According to DD-RSH-CAM, CaPbHgO₂Cl₂ (Cm) has a calculated band gap of 4.90 eV.